Computed values

[HSE06] Fe2Pd4Ni5 in C2/m, No. 12: largest on-site spin moment = 3.602 Bohr magnetons
[r2SCAN] CsKRhF6 in P3m1, No. 156: formation energy from the elements = -2.5 eV per atom
[HSE06] CV2, (110) film, about 7 Å thick, with Mo for the outermost V: calculated band gap = 0.0 eV
[HSE06] cubic BaZrO3 in Pm-3m, Br substituting for O, 1 in 24: calculated maximum gap around the Fermi energy = 3.844 eV, largest on-site spin moment = 0.116 Bohr magnetons; vs observed: undoped BaZrO3 (cubic perovskite, Pm-3m): band gap = 5.3 eV
[r2SCAN] RhCo3(311) in Pm-3m, No. 221, 5.4 Å thick layer: density of states N(E) averaged over approximately EF ± 0.2 eV = 0.823 states/eV per atom, spin polarization near the Fermi level = -69.10 %, largest on-site spin moment = 2.184 Bohr magnetons
[HISS] FePt5Zn4 in P4/mmm, (110) surface, 4.0 Å film: vacuum work function = 4.8 eV
[PET-MAD-S 1.6 (machine-learned potential)] Mg2Zn4S5N in Cm, No. 8, middle pair: pairwise interaction energy ΔE_int (positive = repulsive) = 0.197 eV
[PBEsol] CsGdZnTe3 in Cmcm, No. 63, neutral V_Te defect (6-fold site), supercell of 36 atoms: M_tot per cell = 42 Bohr magnetons, largest on-site spin moment = 6.935 Bohr magnetons
[MS-PBEl] Li2TlAsSeS3 in Cm, No. 8: formation energy from the elements = -0.6 eV per atom
[LDA] Nb3W(0001) in R-3m, No. 166, 4.6 Å thick layer: density of states N(E) averaged over approximately EF ± 0.2 eV = 1.071 states/eV per atom
[PBEsol] CoCuInBi(010) in Pmc21, No. 26, 11.0 Å thick layer: density of states N(E) averaged over approximately EF ± 0.2 eV = 0.775 states/eV per atom
[TM] CaCl2, (101) thin film, thickness: approx. 14 Å: electron affinity = 2.1 eV
[HSE12s+SOC] Ti3Zn2Ga(100) in Cmmm, No. 65, 7.9 Å thick layer: density of states N(E) averaged over approximately EF ± 0.2 eV = 0.815 states/eV per atom
[HSE06] LaScFe2O6 in R3, No. 146, neutral V_La defect, supercell of 40 atoms: calculated maximum gap around the Fermi energy = 1.231 eV, calculated occupied-unoccupied gap = 0.000 eV, M_tot per cell = 37 Bohr magnetons, largest on-site spin moment = 4.211 Bohr magnetons
[MACE-MPA-0 (machine-learned potential)] Fe2CoPd3Ni2 in R3m: K0 = 170 GPa
[PBEsol] MgCdSSe in P4/mmm: elastic stiffness c33 = 130.4 GPa, elastic stiffness c44 = 36.30 GPa, ν (Hill average) = 0.274, longitudinal sound velocity vl (polycrystalline) = 5.004 km/s, transverse acoustic velocity vT in polycrystalline form = 2.791 km/s, Debye temperature ΘD from the average sound velocity = 340.0 K
[HSE12s] ZrTi3Nb3, (001) thin film, ≈15-Å-thick layer with the outermost Zr substituted by Hf, indices in the ordered crystal's lattice basis: calculated band gap = 0.0 eV
[r2SCAN] TiFe6Sn6 in P6/mmm, No. 191 (remark: not the ground state): density of states N(E) averaged over approximately EF ± 0.4 eV = 0.445 states/eV per atom, spin polarization near the Fermi level = -25.08 %, largest on-site spin moment = 2.659 Bohr magnetons
[r²SCAN+D3(BJ)-ATM] Sc4O in Pm-3m, No. 221, neutral V_Sc defect (12-fold site), O-rich limit, 35-atom supercell (remark: doubtful: it includes the strain energy of another functional's geometry): formation energy E_f = -0.1 eV
[r2SCAN] Mg3Pt7 in C2/m: lattice constant a = 14.29 Å, unit cell dimension b = 3.952 Å, unit cell dimension c = 5.551 Å, ρ_calc = 15.62 g/cm3, mean NN distance = 2.734 Å, lattice angle β of the conventional cell = 102.7 deg
[r2SCAN] MoSeTe in P63mc, No. 186, two-dimensional (2D) nanosheet, 2L: calculated minimum vertical band gap = 0.759 eV
[r2SCAN] Cd4HgO5 in I4/m, (001) surface, 7.1 Å film: mean NN distance = 2.342 Å, slab thickness d between the centres of the outermost atoms = 4.910 Å, shortest interatomic distance = 2.319 Å
[r2SCAN] Co2AlGe2 in P-3m1: density of states N(E) averaged over approximately EF ± 0.4 eV = 0.406 states/eV per atom
[r2SCAN] SrMgAgAuZn in C2, No. 5 (remark: doubtful: it includes the strain energy of another functional's geometry): alloy formation enthalpy from the Imm2 parent compounds SrMgAg2Zn and SrMgAu2Zn = -30 meV atom⁻¹